[r2SCAN] Y2TaNbO8 in P-1: directionally averaged hole effective mass (harmonic mean) = 1.822 m_0
[TASK] 4H-SiC, [1-100], [11-20] shear strain component = +4.5%: directionally averaged hole effective mass (harmonic mean) = 0.639 m_0 [measured: unstrained SiC (4H, P63mc): hole mass 1 m_e (density-of-states)]